r²SCAN run on FrSc5S8 (C2/m) finished: conduction-band effective mass along b = 0.90 m_e, me* (2° from [100]) = 1.1 m_e, electron effective mass along a direction 2° from the reciprocal axis c* = 3.0 m_e
r2SCAN+rVV10 run on Cs3Li2Br3Cl2 (I4/mmm) finished: electron effective mass in the ab plane = 0.39 m_e, electron mass parallel to the c-axis = 0.43 m_e
r2SCAN+rVV10 run on thallium zinc iodide (Tl₂ZnI₄) (P2₁) finished: electron effective mass along a direction 16° from the reciprocal axis c* = 0.60 m_e, conduction-band effective mass along b = 0.85 m_e, me* (16° from [100]) = 0.92 m_e
r2SCAN+rVV10 run on CuAu-I InAlAs₂ finished: electron effective mass in the ab plane = 0.084 m_e, electron mass parallel to the c-axis = 0.16 m_e